[r²SCAN] heavily Ga-doped 4H-SiC (P6_3mc) with 6.25% substitution on the Si sublattice (3.0×10²¹ cm⁻³), periodic array of neutral dopants, site beside 4 C (hexagonal), at the undoped r2SCAN lattice, site symmetry 3m, no spin-orbit coupling (remark: not checked against measurements; another form is close in energy, and other methods may prefer it; its carriers are neither clearly free nor bound): shift on doping of the fourth-lowest level into which the conduction band edge splits = 0.507 eV, spectral weight of the fourth-lowest level into which the conduction band edge splits = 8 %
[r²SCAN] amorphous InGaZnO4, O atom (bonded to 2 In and 1 Ga at 1.84 to 2.14 Å), defect-free, quenched sample 3 (remark: such values missed their lab check; a learned potential made the glass): NQCC C_Q for ¹⁷O = 5.33 MHz, electric field gradient asymmetry parameter = 0.41
[transition-state theory on rev-vdW-DF2//r²SCAN+rVV10] methylated amorphous SiO2 with 2.8 × 10¹⁴ Si-CH3/cm² and 1.4 × 10¹⁴ OH/cm² (SiOCH model), RuO4 adsorbed, 1.45 nm² cell (remark: not checked against measurements; a lower, reacted state exists; one patch of a glass that a learned potential made; the slab may have a lower form): activation energy of non-dissociative desorption at 250 °C (Arrhenius) = 0.37 eV, log10 of the rate constant for non-dissociative desorption in s⁻¹ at 150 °C = 11.0, log10 of the rate constant for non-dissociative desorption in s⁻¹ at 250 °C = 11.9, log10 of the rate constant for non-dissociative desorption in s⁻¹ at 350 °C = 12.5, log10 of the rate constant for non-dissociative desorption in s⁻¹ at 450 °C = 12.8
[HSE06 on r²SCAN+rVV10 geometries] cation-anion co-doped Hf0.5Zr0.5O2 (Ta on 3.12% of metal sites, N on 1.56% of anion sites) in the antipolar orthorhombic Pbca phase, stress-free, one quasi-random Zr16Hf15TaO63N cell (remark: not checked against measurements): ΔE_HOMO relative to the polar Pca2_1 phase, aligned at the anions = -0.19 eV, conduction-band-minimum shift from the polar Pca21 phase's value, anion-aligned = -0.10 eV
[ωB97M-V//ωB97X-D3(BJ)] gaseous SnCl3(NC4H8), name: trichloro(pyrrolidino)tin (remark: the ion is at best metastable): cation relaxation energy (E_relaxed − E_neutral geometry) = -0.88 eV
[optB88-vdW//rev-vdW-DF2] atomic iridium on the Ir(211) surface precovered with oxygen at 11.0 atoms/nm², 1.09 nm² cell (remark: the same calculation in rev-vdW-DF2 missed its lab check on clean surfaces; the layer rearranges into a higher form than its reference, and a lower one may exist; an adsorbed state may be short-lived; the search may have missed a lower arrangement of the layer): formation energy with respect to Ir(s) = 1.19 eV, coverage-induced change in adsorption energy from the clean surface (positive if weaker) = 0.70 eV
[ωB97X-D3(BJ)] gas-phase reaction Mo(N(CH3)2)4 + HOSiH2OSiH2OH → Mo(OSiH2OSiH2OH)(N(CH3)2)3 + HN(CH3)2, second reactant: a molecular model of a pair of neighbouring silanols; surface modeled: silica: first reactant's reacting Mo–N bond length = 1.93 Å, MBO of the reacting Mo–N bond in reactant 1 = 0.96, net charge on the Mo atom in reactant 1 by Hirshfeld partitioning = 0.64 e, internuclear distance of the reacting H–O bond in the second reactant = 0.97 Å, Mayer bond order in reactant 2 of the H–O bond involved in the reaction = 0.93
[r²SCAN+rVV10] Si(110) covered with hydrogen except at the reacting site, band of the Si-H stretch of SiH bonded to three Si (2 modes per cell) at the reacting site after the step Si2H6(g) → SiH3* + SiH3* (at two bonded surface atoms (bare Ge and bare Ge)), 1.3 nm² cell (remark: not checked against measurements; this method's intensities are noisy on Si and Ge, and weak ones by twofold or more; the product may have lower forms): surface-normal component of the infrared intensity per cell = 14 km/mol
[B2GP-PLYP-D3(BJ)//ωB97X-D3(BJ)] gaseous AsFBr⁻, singlet, anion of: bromofluoroarsenic (remark: a ground state's spin is unsure): singlet-to-triplet electronic energy change = 0.02 eV
[CCSD(T)//ωB97X-D3(BJ)] e + RuF2(CO)2 → F + RuF(CO)2+ + 2e (dissociative ionization, gas phase) (remark: not checked against measurements; a ground state's spin is unsure): thermodynamic threshold energy at 0 K = 12.52 eV
[transition-state theory on optB88-vdW//r²SCAN+rVV10] clean tungsten (110) surface, Mo(CO)6 adsorbed on a full inhibitor layer of pyridine (bound by pyridine → C5H4N* + ½ H2; 4.7 per nm²), 1.48 nm² cell (remark: not checked against measurements; with estimated vibrations): log10 of the rate constant for non-dissociative desorption in s⁻¹ at 150 °C = 11.3, log10 of the rate constant for non-dissociative desorption in s⁻¹ at 250 °C = 12.3, log10 of the rate constant for non-dissociative desorption in s⁻¹ at 350 °C = 12.9
[HSE06 on r²SCAN geometries] indium zinc oxide (amorphous, 1 In per 2 Zn), In atom (neighbours O at 2.14, 2.16, 2.17, 2.18, 2.24 and 2.31 Å; nearest metal Zn at 3.04 Å; 4.23 Å from the defect) at interstitial H (charge 0; as H on metal; nearest metals Zn at 1.7 Å, In at 2.1 Å, In at 2.5 Å, Zn at 2.9 Å and Zn at 3.0 Å) (remark: a learned potential made the glass; the structure isn't a minimum in HSE06; this method's Ga and In couplings were 30 to 70% too small in two measured radicals; the isotropic part lacks core polarization; this form is never the stable one in HSE06): ¹¹⁵In Fermi contact hyperfine coupling = -52.9 MHz, smallest-magnitude principal value of the ¹¹⁵In hyperfine tensor = -50.2 MHz, intermediate-magnitude principal value of the ¹¹⁵In hyperfine tensor = -54.2 MHz, ¹¹⁵In hyperfine coupling tensor principal component (largest in magnitude) = -54.4 MHz
[r²SCAN] amorphous In-Ga-Zn oxide (In:Ga:Zn = 5:1:3), O atom (bonded to 3 In and 1 Zn at 1.96 to 2.41 Å), defect-free, quenched sample 4 (remark: such values missed their lab check; a learned potential made the glass): NQCC C_Q for ¹⁷O = 2.96 MHz, electric field gradient asymmetry parameter = 0.81
[RPBE on r²SCAN+rVV10 geometries] wurtzite Al0.75Sc0.25N(0001) sandwiched between short-circuited B-terminated ZrB2(0001) electrodes, 8 cation planes thick, ordered alloy with zigzag chains of the rarer cation, AlB2-type ZrB2 strained to fit the film, abrupt single-domain model (remark: the same calculation in r2SCAN+rVV10 missed its lab check; includes any change in the interface's bonding): Δφ_Bn on switching P from pointing toward the electrode to pointing away from it = -1.12 eV
[scalar-relativistic r²SCAN] an isolated pair of neutral Ar and Xe atoms, lowest electronic state found, relative to the separate atoms (remark: this method missed its lab check on noble gases' repulsion below 80 eV): V(r = 3.25 Å) = 0.142 eV, V(r = 3.5 Å) = 0.046 eV, V(r = 3.75 Å) = 0.009 eV
[r²SCAN+rVV10] bare Mo(110), HfCl4 adsorbed on a full inhibitor layer of (dimethylamino)trimethylsilane (bound by SiMe3(NMe2) → SiC5H14N* + ½ H2; 2.0 per nm²), less one molecule per cell,, 1.54 nm² cell: nearest-neighbor distance from the molecule's Cl to surface Mo = 2.58 Å, nearest-neighbor distance from the molecule's Hf to surface Mo = 2.71 Å, z(Hf, precursor) − z(top heavy atom, undisturbed layer) = -2.4 Å, net molecular charge in the adsorbed state (Bader partitioning) = -0.99 e
[HSE06 (relaxed in HSE06)] interstitial O in non-crystalline In-Zn oxide of metal ratio In:Zn = 1:1, at a site where it rests at charge 0 as a peroxide ion, with O bonded to Zn at 1.96 Å, In at 2.13 Å, and O bonded to Zn at 1.92 Å, In at 2.35 Å, Fermi level at the conduction band minimum, against ½O2 (remark: a learned potential made the glass; not checked against measurements, and a related check on crystals missed; one site in one model; a lower form of another sort isn't counted): E_form, charge state -1 = 0.44 eV
[harmonic transition-state theory on r²SCAN+rVV10//rev-vdW-DF2] dissociation of adsorbed Rh(CH2CHCH2) into adsorbed Rh(CH2CHCH) and H on Rh(111) (remark: the same calculation in rev-vdW-DF2 missed its lab check on barriers; the slab's lower magnetic state isn't used): 200 °C forward rate constant, log10(k/s⁻¹) = 8.5, 300 °C forward rate constant, log10(k/s⁻¹) = 9.1, 400 °C forward rate constant, log10(k/s⁻¹) = 9.5, 300 °C reverse rate constant per site at unit coverages, log10(k/s⁻¹) = 5.6
[r²SCAN] amorphous indium gallium zinc oxide with an atomic ratio of In:Ga:Zn = 1:4:1, O atom (bonded to 3 Ga at 1.85 to 1.93 Å), defect-free, quenched sample 2 (remark: such values missed their lab check; a learned potential made the glass): NQCC C_Q for ¹⁷O = 4.35 MHz, electric field gradient asymmetry parameter = 0.36
[HSE] F on O's site in amorphous In-Ga-Zn oxide (In:Ga:Zn = 4:1:1) (remark: a learned potential made the glass; not checked against measurements; some sites trap no further electrons; some of its traps are shallow in r2SCAN, and may ionise in a larger cell): standard deviation among sites of the thermodynamic charge transition level (+1/-1) = 0.37 eV
[r²SCAN ΔSCF on r²SCAN+rVV10 geometries] hydroxylated monoclinic HfO2(-111) surface (2.3 terminal OH/nm², 2.3 bridging OH/nm²), C atom (bonded to 2 O and C) of intact adsorbed tBuCOOH, coverage 0.76 per nm² (remark: its lab check passed, but had no case like this; at best metastable, as a reacted form is lower; less sure, as electrons probably drifted into a level that the hole pulls down): C 1s binding energy (referenced to the vacuum level of the adsorbate-free surface, calibrated to one measured line) = 293.89 eV
[r²SCAN+rVV10] polar orthorhombic (Pca21) ZrO2 with Gd on 6.25% of the cation sites and Ta on 6.25% of the cation sites, stress-free, one quasi-random Zr28Gd2Ta2O64 cell, uniform polarization reversal with the polar and spacer layers swapping roles (remark: not checked against measurements): polarization switching barrier = 34.0 meV per formula unit, end-point energy difference of the switching path (final minus initial) at fixed dopant arrangement = -2.4 meV per formula unit, P_s = ΔP/2 along the c axis = 53.3 μC/cm²
[PBEsol on rescaled r²SCAN geometries] cubic cobalt disilicide in Fm-3m, isolated 0.75 nm thick (110) slab, 4 atomic layers, with 5 N atoms/nm² adsorbed in an ordered layer on the top face, 300 K, current along [001] (remark: not checked against measurements): width-normalised ballistic conductance for a chemical potential shift of -0.2 eV = 4.34 G₀/nm, width-normalised ballistic conductance for a chemical potential shift of -0.1 eV = 5.06 G₀/nm, width-normalised ballistic conductance for a chemical potential shift of +0.1 eV = 4.54 G₀/nm, width-normalised ballistic conductance for a chemical potential shift of +0.2 eV = 4.28 G₀/nm
[rev-vdW-DF2] SiH3SiH2 on the Mo/Si-terminated (110) surface of tetragonal MoSi2 (remark: this method missed its lab check; an adsorbate has partly split): E_form using SiH4 gas and H2 gas as references = -2.11 eV
[DLPNO-CCSD(T)/CBS//B3LYP-D4 plus ωB97M-V/SMD solvation] aqueous reaction with reactants H2O and SiH2(OH)(SiH2PH2) and products SiH2(OH)2 and SiH3(PH2), undissociated molecules at 1 mol/L in pure water, no explicit solvent (remark: checked against only a few measurements): Gibbs free energy change for the reaction at 25 °C = -110.3 kJ mol⁻¹
[ωB97M-V//ωB97X-D3(BJ)] gaseous Si(NMe2)3⁺, cation of: tris(dimethylamido)silicon: ground-state multiplicity = 1
[scalar-relativistic r²SCAN] two-atom system of uncharged H and Nb in free space, lowest electronic state found, head-on collision, by centre-of-mass energy (remark: not checked against measurements): distance of closest approach at 1000 eV = 0.1829 Å, distance of closest approach at 3000 eV = 0.0973 Å
[CCSD(T)//ωB97X-D3(BJ)] gas-phase electron-impact dissociative ionization GeH2(CF3) + e⁻ → H⁺ + GeH(CF3) + 2e⁻ (remark: not checked against measurements): thermodynamic threshold energy at 0 K = 15.91 eV
[LDA + Kubo-Greenwood on PBEsol geometries] tetragonal pentatungsten trisilicide in I4/mcm, W randomly substituted for Si, 6.2 per 100 lattice sites, or 17% of the Si sites, atoms at rest, averaged over directions (remark: not checked against measurements; spin-orbit coupling, which is left out, would probably raise it): residual electrical resistivity = 119 μΩ cm, specific residual resistivity of the defects ρ_0/c = 19 μΩ cm per % of sites
[PBE0-D3(BJ)//ωB97X-D3(BJ)] gas-phase dissociation Zr(NEt2) → Zr + NEt2 (remark: not checked against measurements; a ground state's spin is unsure; an atom's spin-orbit lowering may be too small): bond dissociation energy at 0 K = 3.46 eV
[HSE06-D3(BJ)//r²SCAN+rVV10] amorphous Al2O3 with 7.2×10¹⁴ OH/cm², reaction Hf(MeCp)2Me2 → Hf(MeCp)2Me* + Me* (Hf(MeCp)2Me2 = dimethylbis(methylcyclopentadienyl)hafnium), 2.22 nm² cell (remark: not checked against measurements; one patch of a glass that a learned potential made; the slab has a lower form): E(adsorbed products) − E(separated reactants), with the surface annealed = -0.55 eV
[transition-state theory on optB88-vdW//r²SCAN+rVV10] a-Si3N4 with 4.3 NH2/nm² and 4.3 NH/nm², reaction [C8H17O3P]H* + RuO4 → [C8H17O3P]ORuO2(OH)* at a full inhibitor layer of octylphosphonic acid (bound by OctPO3H2 + NH2* → PC8H18O3* + NH3; 4.3 per nm²), 1.16 nm² cell, gas at 10 Pa (remark: not checked against measurements; its edge-sharing tetrahedra may be unusually reactive; one patch of a glass that a learned potential made; the slab has a lower form; with estimated vibrations): base-10 logarithm of the per-site net rate in s⁻¹ at 150 °C, assuming no competing reactions = -5.3, base-10 logarithm of the per-site net rate in s⁻¹ at 250 °C, assuming no competing reactions = -4.1, base-10 logarithm of the per-site net rate in s⁻¹ at 350 °C, assuming no competing reactions = -3.3